Computed values

[r²SCAN] iron germanide Fe2Ge [#164]: mean Bader basin volume (Fe) = 11.2 Å³, mean Bader basin volume (Ge) = 14.6 Å³
[r2SCAN+rVV10] La4N2Se3 [#12]: mean Bader basin volume (La) = 22.1 Å³, mean Bader basin volume (N) = 16.6 Å³, mean Bader basin volume (Se) = 35.8 Å³
[r²SCAN] intermetallic CaLa2Mg [#123]: mean Bader basin volume (Ca) = 23.0 Å³, mean Bader basin volume (La) = 42.2 Å³, mean Bader basin volume (Mg) = 33.7 Å³
[r²SCAN] intermetallic LaCu2Ga2 [#139]: mean Bader basin volume (La) = 22.1 Å³, mean Bader basin volume (Cu) = 16.3 Å³, mean Bader basin volume (Ga) = 18.6 Å³
[r²SCAN] intermetallic Zr2Zn16Ga [#160]: mean Bader basin volume (Zr) = 16.6 Å³, mean Bader basin volume (Zn) = 14.4 Å³, mean Bader basin volume (Ga) = 17.3 Å³
[r²SCAN] lutetium palladium silicide LuPd2Si2 [#139]: mean Bader basin volume (Lu) = 14.7 Å³, mean Bader basin volume (Pd) = 18.5 Å³, mean Bader basin volume (Si) = 15.4 Å³
[r²SCAN] LiMg(SO4)F [P-1]: mean Bader basin volume (Li) = 3.3 Å³, mean Bader basin volume (Mg) = 4.6 Å³, mean Bader basin volume (S) = 3.3 Å³, mean Bader basin volume (O) = 15.4 Å³, mean Bader basin volume (F) = 14.6 Å³
[r²SCAN] intermetallic Hf5ZrIn6 [#65]: mean Bader basin volume (Hf) = 18.6 Å³, mean Bader basin volume (Zr) = 17.9 Å³, mean Bader basin volume (In) = 24.4 Å³
[r2SCAN+rVV10] yttrium bismuth antimonide Y8Bi3Sb3 [#5]: mean Bader basin volume (Y) = 18.5 Å³, mean Bader basin volume (Bi) = 42.3 Å³, mean Bader basin volume (Sb) = 41.3 Å³
[r²SCAN] AgBi2VO6 [R3]: mean Bader basin volume (Ag) = 18.6 Å³, mean Bader basin volume (Bi) = 18.3 Å³, mean Bader basin volume (V) = 6.7 Å³, mean Bader basin volume (O) = 13.0 Å³
[r²SCAN] intermetallic TaNiPtZn [#216]: mean Bader basin volume (Ta) = 13.0 Å³, mean Bader basin volume (Ni) = 13.0 Å³, mean Bader basin volume (Pt) = 20.1 Å³, mean Bader basin volume (Zn) = 11.4 Å³
[r²SCAN] scandium titanium tantalum oxide ScTiTaO6 [#102]: mean Bader basin volume (Sc) = 8.3 Å³, mean Bader basin volume (Ti) = 6.9 Å³, mean Bader basin volume (Ta) = 9.0 Å³, mean Bader basin volume (O) = 13.0 Å³
[r²SCAN] intermetallic Ba2Ag4Zn3Sn [#115]: mean Bader basin volume (Ba) = 27.3 Å³, mean Bader basin volume (Ag) = 25.1 Å³, mean Bader basin volume (Zn) = 19.5 Å³, mean Bader basin volume (Sn) = 27.5 Å³
[r2SCAN+U] MgNiCm2O6 [R-3]: mean Bader basin volume (Mg) = 4.2 Å³, mean Bader basin volume (Ni) = 6.4 Å³, mean Bader basin volume (Cm) = 16.1 Å³, mean Bader basin volume (O) = 11.3 Å³
[r²SCAN] RhSbO4 [#65]: mean Bader basin volume (Rh) = 11.7 Å³, mean Bader basin volume (Sb) = 9.3 Å³, mean Bader basin volume (O) = 11.5 Å³
[r²SCAN] intermetallic Ca6Pt3Ag [#11]: mean Bader basin volume (Ca) = 16.4 Å³, mean Bader basin volume (Pt) = 44.6 Å³, mean Bader basin volume (Ag) = 38.4 Å³
[r²SCAN] intermetallic Cu2IrGa [#123]: mean Bader basin volume (Cu) = 11.0 Å³, mean Bader basin volume (Ir) = 18.1 Å³, mean Bader basin volume (Ga) = 11.1 Å³
[r2SCAN+U] manganese chromium molybdenum oxide MnCr2MoO8 [#65]: mean Bader basin volume (Mn) = 6.8 Å³, mean Bader basin volume (Cr) = 7.2 Å³, mean Bader basin volume (Mo) = 9.1 Å³, mean Bader basin volume (O) = 11.2 Å³
[r2SCAN+U] ZnNi3B4O10 [#1]: mean Bader basin volume (Zn) = 8.9 Å³, mean Bader basin volume (Ni) = 8.9 Å³, mean Bader basin volume (B) = 1.5 Å³, mean Bader basin volume (O) = 12.8 Å³
[r²SCAN] Hf2PdGa [Amm2]: mean Bader basin volume (Hf) = 15.6 Å³, mean Bader basin volume (Pd) = 22.4 Å³, mean Bader basin volume (Ga) = 20.1 Å³
[r²SCAN] intermetallic Au5Al2Sn2 [#2]: mean Bader basin volume (Au) = 26.5 Å³, mean Bader basin volume (Al) = 7.4 Å³, mean Bader basin volume (Sn) = 20.9 Å³
[r²SCAN] Ca3InAs2N [#71]: mean Bader basin volume (Ca) = 13.9 Å³, mean Bader basin volume (In) = 17.8 Å³, mean Bader basin volume (As) = 40.0 Å³, mean Bader basin volume (N) = 14.8 Å³
[r²SCAN] intermetallic Ru2Pt [#139]: mean Bader basin volume (Ru) = 13.2 Å³, mean Bader basin volume (Pt) = 16.0 Å³
[r²SCAN] vanadium silicide V3Si [#121]: mean Bader basin volume (V) = 11.7 Å³, mean Bader basin volume (Si) = 17.7 Å³